Computed values

Q: What does ωB97X-D3(BJ) give for gaseous Te(tBu)Cl⁺ (doublet, cation of: (tert-butyl)chlorotellurium)?
A: The Hirshfeld charge q(Te) is 0.68 e, the tBu group charge (Hirshfeld) is 0.28 e, the Hirshfeld charge q(Cl) is 0.05 e, the Hirshfeld spin density on Te is 0.82, the Hirshfeld Nα − Nβ on the tert-butyl ligand is 0.05 and the Hirshfeld spin density on Cl is 0.13.

Task: estimate the ωB97X-D3(BJ) result for gaseous TePh2⁺ (doublet, cation of: diphenyltellurium).
Answer: Hirshfeld charge q(Te) 0.57 e, Hirshfeld charge on each phenyl ligand 0.21 e, Hirshfeld spin density on Te 0.69 and Hirshfeld spin population on each phenyl ligand 0.15